Calculations on cubic CaAg3Rh4O12 [Im-3, #204] with DFT (r2SCAN) yield a density of states at the Fermi energy of 0.29 per eV per atom.
With DFT (r2SCAN), we obtain for monoclinic Ba3Pt2Au4 [C2/m, #12] a density of states at the Fermi energy of 0.32 per eV per atom.
With DFT (r2SCAN), we obtain for tetragonal PtCd [P4/mmm, #123] a density of states at the Fermi energy of 0.26 per eV per atom.
Calculations on tetragonal HfTiCo2Cu2Al2 [P-4m2, #115] with DFT (r2SCAN) yield a density of states at the Fermi energy of 0.35 per eV per atom.
With r²SCAN+U, we obtain for CuPd2O4 [Fd-3m] a density of states at the Fermi energy of 0.47 per eV per atom.
Calculations on hexagonal Y3Ni2In3 [P-62m, #189] with DFT (r2SCAN) yield a density of states at the Fermi energy of 0.64 per eV per atom.
With DFT (r2SCAN), we obtain for monoclinic Hf4Cu2In5 [P2/m, #10] a density of states at the Fermi energy of 0.55 per eV per atom.
With DFT (r2SCAN), we obtain for monoclinic Y3Ru2Si4 [C2/m, #12] a density of states at the Fermi energy of 0.43 per eV per atom.
Calculations on ZrNb2C2 [Immm] with DFT (r2SCAN) yield a density of states at the Fermi energy of 0.29 per eV per atom.
With r²SCAN+rVV10, we obtain for LaIrIn2Te [P4/mmm] a density of states at the Fermi energy of 0.19 per eV per atom.
Calculations on tetragonal La2CoIr4As3 [P-4m2, #115] with DFT (r2SCAN) yield a density of states at the Fermi energy of 0.44 per eV per atom.
With DFT (r2SCAN), we obtain for Mg4RuIrSn2 [P-6m2] a density of states at the Fermi energy of 0.61 per eV per atom.
With DFT (r2SCAN), we obtain for monoclinic CoPd6Pt [C2/m, #12] a density of states at the Fermi energy of 1.11 per eV per atom.
With DFT (r2SCAN), we obtain for tetragonal ZrTaCu2Ge4 [P4mm, #99] a density of states at the Fermi energy of 0.17 per eV per atom.
Calculations on orthorhombic Ti2VRh5 [Pbam, #55] with DFT (r2SCAN) yield a density of states at the Fermi energy of 0.53 per eV per atom.
Calculations on trigonal ZnCoIrO6 [P-31c, #163] with r²SCAN+U yield a density of states at the Fermi energy of 0.40 per eV per atom.
With DFT (r2SCAN), we obtain for BaRuGa2Al [P4/mmm] a density of states at the Fermi energy of 0.51 per eV per atom.
With DFT (r2SCAN), we obtain for NiSnAs [Pmn21] a density of states at the Fermi energy of 0.28 per eV per atom.
Calculations on triclinic La2MnN3 [P1, #1] with DFT (r2SCAN) yield a density of states at the Fermi energy of 0.12 per eV per atom.
Calculations on tetragonal La3ScIn12 [P4/mmm, #123] with DFT (r2SCAN) yield a density of states at the Fermi energy of 0.52 per eV per atom.
With DFT (r2SCAN), we obtain for Nb12InGa3 [Pmmm] a density of states at the Fermi energy of 1.37 per eV per atom.
Calculations on rhombohedral BaMgAgAl [R3m, #160] with DFT (r2SCAN) yield a density of states at the Fermi energy of 0.59 per eV per atom.
Calculations on ScPd2Ga2Sn [P-3m1] with DFT (r2SCAN) yield a density of states at the Fermi energy of 0.45 per eV per atom.
Calculations on CaRh6SiSb3 [P-6m2] with DFT (r2SCAN) yield a density of states at the Fermi energy of 0.38 per eV per atom.